DFT results

Nb3Co4Cu (space group #139), same cell size and shape as Nb3Ru4Cu
functional: MACE-MPA-0 (machine-learned potential)
lowest Γ-point phonon frequency excluding acoustic modes (imaginary reported as negative): -47.64 cm⁻¹

KCoO2 (space group #129), ε_biax = -2% in the (001) plane
functional: AK13
remark: not the ground state
net magnetization: 1.00 Bohr magnetons per atom

Na2YAgIBr5 (space group #1)
functional: PBEsol
remark: doubtful: the cell and its end members may not have kept one structure
ΔE_mix vs. R3 Na2YAgI6 and R3 Na2YAgBr6: 0.227 meV/atom

Y2LuAlS6 (space group #146)
functional: PBEsol
cell volume per atom: 22.0 Å^3/atom

Ba2LiCu (space group #123)
functional: r²SCAN+D3(BJ)
heat of formation: 0.08 eV atom⁻¹

BaCaMo4O8 (space group Amm2)
functional: r²SCAN
electronic DOS in a window of about ±0.4 eV centered on the Fermi energy: 0.302 states/eV per atom

BeZnS2 (space group #115)
functional: PET-OMat-S+D3(BJ) (machine-learned potential)
polycrystalline shear modulus in the Voigt-Reuss-Hill approximation: 45.86 GPa
modulus of elasticity (Hill average): 117.0 GPa
elastic stiffness constant C11: 156.1 GPa
elastic stiffness constant C12: 34.23 GPa
elastic stiffness constant C13: 67.50 GPa
elastic stiffness constant C33: 132.4 GPa

AuBO2 (space group #122)
functional: r²SCAN
electronic DOS in a window of about ±0.2 eV centered on the Fermi energy: 0.348 states/eV per atom

VCoGe (space group P63/mmc), -2.4% biaxial strain in the (0001) plane
functional: r²SCAN
cell volume per atom: 11.9 Å^3/atom

Sb2Se2S (space group C2/m)
functional: HSE06+D3(BJ)
cell volume per atom: 24.4 Å^3/atom

GeSe2 (space group R-3m)
functional: rVV10
lowest Γ-point phonon frequency excluding acoustic modes (imaginary reported as negative): 92.89 cm⁻¹

Ga5As4Sb (space group #119)
functional: PET-OMat-S (machine-learned potential)
polycrystalline shear modulus in the Voigt-Reuss-Hill approximation: 35.22 GPa
modulus of elasticity (Hill average): 87.28 GPa
elastic stiffness constant C11: 108.4 GPa
elastic stiffness constant C12: 19.80 GPa
elastic stiffness constant C13: 39.34 GPa
elastic stiffness constant C33: 87.69 GPa